formula; symmetry; system; theory; result
Y₂W₂O₇; C2/m, #12; -; r2SCAN+U; "root mean square displacement (RMSD) of Y along the crystallographic a axis at 298 K 0.076 Å; rms displacement of Y along the b axis at 298 K 0.074 Å; Y c-axis RMS displacement at 298 K 0.074 Å; root mean square displacement (RMSD) of W along the crystallographic a axis at 298 K 0.056 Å; rms displacement of W along the b axis at 298 K 0.054 Å; W c-axis RMS displacement at 298 K 0.054 Å"
HfVO4; C2/m; at 300 K; r2SCAN+U; "phonon frequency below which 50% of the heat is carried for a grain size of 100 nm 75 cm⁻¹; phonon frequency below which 90% of the heat is carried for a grain size of 100 nm 308 cm⁻¹"